Formula; Space group; System; Theory; Result; measured
CeNiSi (cerium nickel silicide); P63/mmc; at the lattice parameters of CeNiGe; HSE; "calculated smallest direct gap 0.579 eV; largest spin moment on one atom 0.000 μB"; -
PbNa2GeO4; I222; on the lattice of PbAg2GeO4; HSE; calculated smallest direct gap 4.122 eV; -
GeSi2; P-3m1; ε_biax = +2.4% in the (0001) plane; HSE; "calculated smallest direct gap 0.755 eV; energy relative to the unstrained cell 15.84 meV/atom; mean in-plane stress, positive in tension 4.997 GPa"; -
C8H6Br4; P-1; at a pressure of 4 GPa; HSE06+D3; calculated smallest direct gap 4.094 eV; -
CdSiP2; I-42d; +1.5% biaxial strain in the (001) plane; GGA-PBEsol; calculated smallest direct gap 1.104 eV; unstrained CdSiP2 (I-42d): smallest direct gap = 2.71 eV (300 K, reflectance spectra)
K2BaCd2Se4 (potassium barium cadmium selenide); C2/m; -; B3LYP; calculated smallest direct gap 2.547 eV; -
C10F8; P21/c; at 0.5 GPa; LDA; calculated smallest direct gap 2.925 eV; -
ScPbIO6; P312; on the lattice of GaPbIO6; HSE; calculated smallest direct gap 3.647 eV; -